Simulation summary

[harmonic transition-state theory on rev-vdW-DF2] CH2C(CH2)N_ads → CH2C(CH)N_ads + H_ads on aluminum-terminated theta-phase CuAl2(001) (remark: this method missed its lab check on barriers; the surface itself rearranges): log10 of the forward rate constant in s⁻¹ (200 °C) = -6.0, log10 of the forward rate constant in s⁻¹ (300 °C) = -2.6, log10 of the forward rate constant in s⁻¹ (400 °C) = -0.3, log10 of the backward rate constant in s⁻¹ (300 °C, per site at unit coverages) = 5.3
[r2SCAN+rVV10 on rescaled rev-vdW-DF2 geometries] one indium atom incorporated on the iridium sublattice of IrSi at 0.6 Å below the silicon-terminated (011) face, axes b < a < c, In relaxes off the site (remark: the same calculation in rev-vdW-DF2 missed its lab check on pure metals): substitution energy (In taken from gaseous InH3 minus 3/2 H2, Ir returned to solid Ir) = -1.60 eV
[HSE06-D3(BJ)//r2SCAN+rVV10] methylated a-SiO2 representing SiOCH, with surface densities of 2.8 nm⁻² for Si-CH3 and 1.4 nm⁻² for OH, reaction O-H* + SiH(NMe2)3 → O-Si(NMe2)3* + H2 (SiH(NMe2)3 = tris(dimethylamino)silane), 1.45 nm² cell (remark: r2SCAN+rVV10 missed its lab check on barriers; one patch of a glass that a learned potential made; the slab may have a lower form): activation barrier (from the adsorbed state) = 1.87 eV, transition-state energy (relative to the separated reactants) = 0.95 eV
[r2SCAN + transition-state theory with a kT/h prefactor] non-defect Hf-O bond near the interface of a-InGaZn4O7 covered by a-HfO2, 1.7 Å into the amorphous HfO2 from interface 2, total charge 0, reaction: among the atoms of Hf-O + HF, a step that breaks In-F, Zn-F, Hf-O, Hf-O and O-H and forms Zn-O, O-H, Hf-F and Hf-F (remark: one path at one site in one model; a more direct path may be much lower; may include a change elsewhere in the stack; not checked against measurements): log10 of the zero-point-corrected forward rate per second (at 125 °C) = -11.3, log10 of the zero-point-corrected forward rate per second (at 400 °C) = -1.2, log10 of the zero-point-corrected reverse rate per second (at 125 °C) = 1.0, log10 of the zero-point-corrected reverse rate per second (at 400 °C) = 6.1
[PBE0-D3(BJ)//ωB97X-D3(BJ)] gas-phase dissociative electron attachment e⁻ + GeH3Ph → GeH2Ph⁻ + H (remark: not checked against measurements): thermochemical threshold energy at 0 K = 1.70 eV
[RPBE on rescaled r2SCAN geometries] TiAl3 (space group I4/mmm), B trapped at a vacancy of Al, the lowest of the inequivalent Al sites, B next to 4 Ti and 8 Al, including the vacancy's formation, B taken from B2H6 with release of H2, removed Al referred to the pure element (remark: not checked against measurements): solution energy (without zero-point energy) = 1.80 eV, solution energy (with zero-point energy from r2SCAN) = 1.41 eV
[RPBE//rev-vdW-DF2] BHCl2/W(110) adsorption system (remark: the same calculation in rev-vdW-DF2 missed its lab check): adsorption energy (negative if bound) = -1.49 eV, formation energy (against HCl(g), BH3(g) and H2(g)) = -3.11 eV
[r²SCAN] amorphous InGaZnO4 cooled from the melt at 270 K/ps, O atom (bonded to 1 Ga and 3 Zn; 3.05 Å from the defect) at an O vacancy holding one H (charge -1; as H on metal; the missing O was bonded to 2 In and 2 Zn; nearest metals Zn at 1.9 Å, In at 2.0 Å, In at 2.5 Å, Zn at 2.8 Å and In at 3.5 Å) (remark: such values missed their lab check; a learned potential made the glass; metals trap two of the electrons, and in HSE06 such forms are almost never as stable as charge +1; includes a lasting rearrangement of the glass): quadrupole coupling C_Q of ¹⁷O = 2.25 MHz, field-gradient asymmetry η = 0.23
[RPBE//PBE0-D3(BJ)] the gas-phase reaction Al(Me-amd)(CH3)2 → Al(CH3NC(CH2)NCH3)(CH3) + CH4, Me-amd: N,N'-dimethylacetamidinate (remark: the same calculation in ωB97M-V missed its lab check on main-group barriers): activation enthalpy at 298 K (one step) = 245.8 kJ/mol
[rev-vdW-DF2] an adlayer of CoCp on Co/Si-terminated CoSi2(110), 1.21 nm² cell (remark: not checked against measurements; the program warned about an electronic state): mean formation energy per adsorbate (4.9 per nm², against Co(s), CH4(g) and H2(g)) = 5.66 eV
[HSE06-D3(BJ)//r2SCAN+rVV10 with a CCSD(T) cluster correction] Si(110), with one H on each top Si atom, etch step (*Si)SiF3 + HF(g) + HF(g) → *SiH + HF(g) + SiF4(g) (HF breaking the last Si-Si back bond, with a second HF as the proton's relay; once the site has reacted with 2 HF), 1.25 nm² cell (remark: r2SCAN+rVV10 missed its lab check on barriers): activation barrier (from the adsorbed state) = 2.16 eV, transition-state energy (relative to the separated reactants) = 1.64 eV
[RPBE//rev-vdW-DF2] H loss from CH3NH2* to give CH2NH2* and H* on the Si-terminated (10-11) facet of hexagonal-phase MoSi2: activation barrier from the adsorbed reactant = 1.69 eV, energy of the transition state relative to the gas-phase reactant = 1.05 eV